Calculated properties

We ran B3LYP-D4/C-PCM on the first activated complex in the wet etching of the Ge-N bond of GeF3-NH2, a cluster for the oxidised surface of a Ge nitride, by H3PO4 in water (3 further explicit waters, etchant at 1 mol/L, associative path; at this point: Ge-O forms and H transfer) and found that its Ge-N distance (bond to the leaving group) is 1.806 Å, its magnitude of the imaginary frequency is 39 cm-1, its Ge-O distance (forming bond) is 3.372 Å and its angle between the forming bond and the bond to the leaving group is 71 degrees.